Computed values

Within PBEsol, AgAuMgSr [R3m, rhombohedral] is found to have a bulk modulus of 43 GPa.